compound, symmetry, method, remark, result
"trigonal HfS2(0001) on monoclinic AlNbO4(20-1), coincidence cell 3", -, r²SCAN+rVV10, -, work of separation 0.180 J/m^2; minimum distance across the interface d_min 2.82 Å; dipole potential step across the interface -0.227 eV
Fd-3m ZnGa2O4(111) on I41/amd YPO4(110), -, r²SCAN+rVV10, -, work of separation 1.32 J/m^2; minimum distance across the interface d_min 1.88 Å; dipole potential step across the interface 0.0120 eV
cubic HfC(100) on a hexagonal WSe2(0001) substrate, -, r²SCAN+rVV10 with HSE06 band edges, this method failed a lab check: a barrier's change between two metals on one substrate, Schottky barrier height for electrons 0.455 eV; Schottky barrier height for holes 0.961 eV
orthorhombic SrSn(010) on tetragonal CsN3(101), -, r²SCAN+rVV10, this method failed a lab check: work of separation, work of separation 0.415 J/m^2
trigonal MgAl2C2(0001) on monoclinic SrNb2O6(101), -, r²SCAN+rVV10, -, work of separation 1.57 J/m^2; minimum distance across the interface d_min 1.80 Å; dipole potential step across the interface -0.681 eV
MoTa, Cmmm, r2SCAN, -, G 78 GPa; elastic modulus (E) 211 GPa
"rhombohedral RbLaSe2(0001) on tetragonal BaTiO3(210), coincidence cell 2", -, r²SCAN+rVV10, -, work of separation 0.502 J/m^2; minimum distance across the interface d_min 2.69 Å; dipole potential step across the interface -2.12 eV
"Fm-3m Al(111) on Pnma AlO2H(100), fit 2", -, r²SCAN+rVV10, -, minimum distance across the interface d_min 2.03 Å; dipole potential step across the interface 0.808 eV
"hexagonal Mg(0001) on tetragonal AgInS2(101), coincidence cell 4", -, r²SCAN+rVV10, this method failed a lab check: work of separation, work of separation 1.05 J/m^2
tetragonal TiAl(001) on hexagonal SrCuAs(10-10), -, r²SCAN+rVV10, this method failed a lab check: work of separation, work of separation 2.11 J/m^2
"fcc Cu(110) on TiO2(110) (P42/mnm), coincidence cell 2", -, r²SCAN+rVV10, this method failed a lab check: work of separation, work of separation 1.10 J/m^2
ZnBe3Te4, I-42m, r2SCAN, -, K_0 57 GPa
tetragonal Mo5Si3(110) on monoclinic PrCuS2(001), -, r²SCAN+rVV10, this method failed a lab check: work of separation, work of separation 1.96 J/m^2
orthorhombic MoO3(100)/kesterite Cu2ZnSnS4(100), -, r²SCAN+rVV10 with HSE06 band edges, -, E_v(film) - E_v(substrate) -1.93 eV; E_c(film) - E_c(substrate) -0.0588 eV
Bi on top of a-Al2O3, -, r2SCAN, a learned potential made the glass, vacuum work function of the electrode cleaved from the insulator 4.00 eV; unrelaxed work of separation 0.157 J/m^2
I4/mmm In(101) on P63/m Si3N4(10-10), -, r²SCAN+rVV10 with HSE06 band edges, this method failed a lab check: a barrier's change between two metals on one substrate, Schottky barrier height for electrons 3.54 eV; Schottky barrier height for holes 2.25 eV
"P63/mmc Re(0001) on Fm-3m CaS(100), fit 2", -, r²SCAN+rVV10, -, minimum distance across the interface d_min 2.62 Å; dipole potential step across the interface 2.52 eV
TaN(10-10) (P-62m) on monoclinic CuAl(11-2), -, r²SCAN+rVV10, -, work of separation 3.37 J/m^2; minimum distance across the interface d_min 1.88 Å; ΔΦ (film relative to the substrate) 0.160 eV
hexagonal K3Bi(0001) on orthorhombic Sr2Ge(100), -, r²SCAN+rVV10, -, work of separation 0.677 J/m^2; minimum distance across the interface d_min 3.36 Å; dipole potential step across the interface -0.744 eV
"cubic BeSe(110)/monoclinic PbTi3O7(001), coincidence cell 4", -, r²SCAN+rVV10 with HSE06 band edges, -, E_v(film) - E_v(substrate) 1.60 eV; E_c(film) - E_c(substrate) 1.65 eV
orthorhombic Sr2Si(100)/orthorhombic AlInN2(010) [wurtzite (10-10)], -, r²SCAN+rVV10 with HSE06 band edges, -, E_v(film) - E_v(substrate) 1.31 eV; E_c(film) - E_c(substrate) -0.417 eV
monolayer BiOI/TaS2, -, r²SCAN+rVV10, -, unrelaxed work of separation W_sep 0.253 J/m^2; interfacial separation d_int 3.42 Å; WF of the contact 6.11 eV; vacuum level change (sheet-covered minus bare surface) -0.149 eV
"α-Al(111) on α-BiTaO4(100), coincidence cell 2", -, r²SCAN+rVV10, this method failed a lab check: work of separation, work of separation 1.88 J/m^2
orthorhombic Rb2PtS2(001)/C-type Gd2O3(110), -, r²SCAN+rVV10 with HSE06 band edges, 4f levels left out, E_v(film) - E_v(substrate) 1.78 eV; E_c(film) - E_c(substrate) -1.21 eV
rhombohedral CuInO2(11-20) on trigonal MgBe2N2(10-11), -, r²SCAN+rVV10, -, work of separation 1.38 J/m^2; minimum distance across the interface d_min 1.66 Å; dipole potential step across the interface 0.319 eV
cubic Ca(100) on tetragonal BaWO4(001), -, r²SCAN+rVV10, -, minimum distance across the interface d_min 2.29 Å; dipole potential step across the interface 0.401 eV
orthorhombic Co2Si(101) on a monoclinic HfSe3(001) substrate, -, r²SCAN+rVV10 with HSE06 band edges, this method failed a lab check: a barrier's change between two metals on one substrate, Schottky barrier height for electrons 0.0593 eV; Schottky barrier height for holes 0.767 eV
cubic NbN(100) on a β-Ba2TiO4(001) substrate, -, r²SCAN+rVV10 with HSE06 band edges, this method failed a lab check: a barrier's change between two metals on one substrate, Schottky barrier height for electrons 2.06 eV; Schottky barrier height for holes 3.70 eV
cubic CaS(100) on rhombohedral CaCN2(01-12), -, r²SCAN+rVV10, -, work of separation 0.515 J/m^2; minimum distance across the interface d_min 2.55 Å; dipole potential step across the interface 0.476 eV
cubic Fe4N(100) on monoclinic Gd3BiO3(100), -, r²SCAN+rVV10, -, minimum distance across the interface d_min 1.90 Å; dipole potential step across the interface 1.46 eV
CuHfSi2, P4/nmm, r2SCAN, -, net spin moment 0.00 Bohr magnetons per atom
"B1 KI(100)/monoclinic InNbO4(11-1), coincidence cell 2", -, r²SCAN+rVV10 with HSE06 band edges, -, E_v(film) - E_v(substrate) 1.42 eV; E_c(film) - E_c(substrate) 1.26 eV